{"formula": "Bi1 Cl1 Te1", "sg": "P6_3mc, hexagonal", "case": "2D sheet, 1 layer", "xc": "r2SCAN+D3(BJ)", "remark": "doubtful", "EA [eV]": 4.0}
{"formula": "tetragonal GeO2", "case": "substitutional Au impurity at the Ge site, 1 in 8", "xc": "DFT (PBEsol)", "remark": "doubtful", "net magnetic moment of the simulation cell (spin only) [μB]": 0.500, "largest local spin magnetic moment μ_spin [μB]": 0.204}